{"compound": "fluorite-type SnO2", "method": "HSE06", "energy difference ΔE with respect to the Pbcn phase [meV/atom]": 282.6}
{"compound": "rutile-type ZrO2", "space_group": "P42/mnm", "method": "N12", "energy difference ΔE with respect to the Pbcn phase [meV/atom]": 19.86}